Calculated properties

Calculations on rhombohedral molybdenum ditelluride (MoTe2) (space group R-3m) (temperature: 300) with derived from AMSET without the carriers' screening of phonons (r2SCAN's bands fitted to HSE06's, with spin-orbit coupling), and from the phonons' Boltzmann equation (r2SCAN+rVV10) yield a maximum n-type thermoelectric figure of merit at 600 K (κ_L scaled from 300 K) of 0.51. With derived from AMSET without the carriers' screening of phonons (r2SCAN's bands fitted to HSE06's, with spin-orbit coupling), and from the phonons' Boltzmann equation (r2SCAN+rVV10), we obtain for cubic Sr3LuBi3 (space group P213) (temperature: 300) a maximum n-type thermoelectric figure of merit at 600 K (κ_L scaled from 300 K) of 0.96. With derived from AMSET without the carriers' screening of phonons (r2SCAN's bands fitted to HSE06's, with spin-orbit coupling), and from the phonons' Boltzmann equation (r2SCAN+rVV10), we obtain for orthorhombic NaGaSb4 (space group Pnma) (temperature: 300) a maximum n-type thermoelectric figure of merit at 600 K (κ_L scaled from 300 K) of 1.42.